DFT (r2SCAN) predicts that P on Sc sites at the coincidence-matched interface of N-terminated wurtzite AlN(000-1) with Al3Sc(111) (solute coverage 1 atom per 1.16 nm², 4:13 coincidence cell, 13.9° rotation, AlN strained 3.2% and 3.2%) (remark: not checked against measurements; an idealized interface, with no sites tried inside the AlN; the solute relaxes over 1 Å off that site) has a lowest segregation energy, referenced to a substitutional site in bulk Al3Sc (negative values favour segregation) of -1.87 eV.

hybrid DFT (HSE06) gives interstitial H near the a-La2O3/a-SiO2 interface (1.8 Å from interface 2 in a-La2O3, bonded to 1 O for q = +1 and to 3 La for q = -1) (remark: one site in one model; shallow levels aren't counted; includes a wider rearrangement of the stack) a thermodynamically stable charge state with EF at the valence band maximum of amorphous La2O3 of 1 e and a stable charge state at the CBM of amorphous La2O3 of -1 e.

PBEsol on HSE06 geometries predicts that a Ga vacancy with added H (charge 0; 1.3 Å into the amorphous InGaZnO4 from the interface; nearest its centre are O at 0.9 Å, H at 1.1 Å and In at 1.6 Å) in a stack of amorphous InGaZnO4 with an amorphous SiO2 overlayer (model #2) (remark: atoms' shifts narrowly missed their lab check; one small model of the interface; includes a wider rearrangement of the stack; atoms move off their sites) has a defect-induced Zn 2p BE shift without final-state effects (one atom 2.9 Å from the defect center, higher signed value of the 2 site types there) of 0.03 eV, an initial-state shift in the 3d binding energy of one indium atom caused by the defect centered 3.1 Å away of 0.60 eV, an initial-state shift in the 1s binding energy of one oxygen atom caused by the defect centered 3.2 Å away of 0.76 eV, an initial-state shift in the 2p binding energy of one gallium atom caused by the defect centered 3.3 Å away of 0.38 eV, an initial-state shift in the 1s binding energy of one oxygen atom caused by the defect centered 3.3 Å away of 0.38 eV and an initial-state shift in the 1s binding energy of one oxygen atom caused by the defect centered 3.4 Å away of 0.23 eV.

HSE06-D3(BJ) predicts that the band of the S-H stretch of SH bonded to Hf (one mode per cell) at the reacting site after the step O-HfBr3* + H2S → O-HfBr2(SH)* + HBr (earlier: HfBr4 binds at O-H and loses Br as HBr) on SiO2(101) (α-cristobalite, 4.9 single silanols/nm²) (cell area 1.6 nm²) (remark: the product may have lower forms) has a mean bond distance of the stretching bonds of 1.341 Å.